Computed values

GdCo2IrB2 in No. 65 by DFT-r2SCAN -> cell volume per atom 11.7 Å³/atom